First-principles data

[one-shot HSE06 on r2SCAN+rVV10 orbitals and geometries] a free-standing (111) film of 5 cation layers cut from polar orthorhombic (Pca21) HfO2, polar axis c, with 1 × (3 O replaced by 2 N) on each face per 45 Å² cell (remark: not checked against measurements): energy of the crystal that it was cut from relative to the bulk monoclinic (P21/c) phase = 71.9 meV per cation, change in ionisation energy from the bare film (from the bulk band edge, mean of both faces) = -0.09 eV
[one-shot HSE06 on r2SCAN+rVV10 orbitals and geometries] unsupported (111) nanosheet comprising 5 cationic layers of orthorhombic Pca21-ZrO2, polar axis c, with 2 × (O replaced by NH) on each face per 46 Å² cell (remark: not checked against measurements): energy of the crystal that it was cut from relative to the bulk monoclinic (P21/c) phase = 62.4 meV per cation